Simulation summary

## bare W(110), reaction C2H5S* → C2H5* + S* at a full inhibitor layer of diethyl disulfide (bound by Et2S2 → 2 C2H5S*; 2.7 per nm²), 1.48 nm² cell
transition-state theory on rev-vdW-DF2//r2SCAN+rVV10 results
remark: r2SCAN+rVV10 missed its lab check on layers' densities and losses; the loss may only thin the layer; the product can fall back, so it assumes a further step that takes 1 s; the products may lie far above their lowest places; with estimated vibrations
log10 of the net rate per site in s⁻¹, ignoring competing reactions (150 °C): 9.2
log10 of the net rate per site in s⁻¹, ignoring competing reactions (250 °C): 7.4
log10 of the net rate per site in s⁻¹, ignoring competing reactions (350 °C): 6.2
log10 of the net rate per site in s⁻¹, ignoring competing reactions (450 °C): 5.2

## amorphous HfO2 with 6.7 OH per nm², (cyclopentadienyl)tris(dimethylamido)zirconium adsorbed on a full inhibitor layer of (dimethylamino)trimethylsilane (bound by SiMe3(NMe2) + H* → SiC3H9* + C2H7N; 2.5 per nm²), less one molecule per cell,, 1.19 nm² cell, gas at 10 Pa
transition-state theory on HSE06-D3(BJ)//r2SCAN+rVV10 results
remark: not checked against measurements; one patch of a glass that a learned potential made; with estimated vibrations
log10 of the equilibrium fractional coverage by the intact molecule, ignoring reactions (250 °C): -3.3

## bare TiN(100) slab, reaction [C4H9S]* + AlH3(NMe3) → H* + [C4H9S]AlH2(NMe3) (AlH3(NMe3) = trihydrido(trimethylamine)aluminium) at a full inhibitor layer of butanethiol (bound by BuSH → C4H9S* + ½ H2; 5.6 per nm²), 1.78 nm² cell, gas at 10 Pa
transition-state theory on optB88-vdW//r2SCAN+rVV10 results
remark: not checked against measurements; a higher saddle may lie on the way; from a constrained structure, not a true saddle; other bonds change too; the reference layer relaxed to a lower form; the top is only an upper limit; the top may be a constrained point on the way into the layer; with estimated vibrations
log10 of the reverse rate constant in s⁻¹ (250 °C): 5.2

## methylated amorphous SiO2 (a model of SiOCH), with 2.8 Si-CH3 and 1.4 OH per nm², carrying the product of O-H* + CoCp(CO)2 → O-Co(CO)2* + CpH, reaction Co(CO)2* + H2 → Co(CO)(H2)* + CO (with the co-reactant's H-H bond parted), 1.45 nm² cell
optB88-vdW//r2SCAN+rVV10 results
remark: not checked against measurements; a structure isn't fully relaxed; one patch of a glass that a learned potential made; the slab may have a lower form
reaction energy (from the separated reactants to the separated products): 1.30 eV

## bare Ru(0001) surface, RuO4 adsorbed on a full inhibitor layer of 1-octanethiol (bound by OctSH → C8H17S* + ½ H2; 5.7 per nm²), less one molecule per cell,, 1.57 nm² cell
optB88-vdW//r2SCAN+rVV10 results
remark: not checked against measurements; its electronic state is in doubt; the reference layer relaxed to a lower form
molecular adsorption energy (negative if bound): -3.74 eV

## bare Cu(111), reaction Ru(dmpd)2 → C14H21Ru* + H* (by C-H scission; Ru(dmpd)2 = bis(2,4-dimethylpentadienyl)ruthenium) at a full inhibitor layer of aniline (bound by aniline → C6H6N* + ½ H2; 5.4 per nm²), 1.48 nm² cell, gas at 10 Pa
transition-state theory on rev-vdW-DF2//r2SCAN+rVV10 results
remark: not checked against measurements; a surface atom is drawn up, over an unknown barrier; from a constrained structure, not a true saddle; the final products' energy is unknown; with estimated vibrations
log10 of the net rate per site in s⁻¹, ignoring competing reactions (150 °C): -36.3
log10 of the net rate per site in s⁻¹, ignoring competing reactions (250 °C): -29.5
log10 of the net rate per site in s⁻¹, ignoring competing reactions (350 °C): -24.8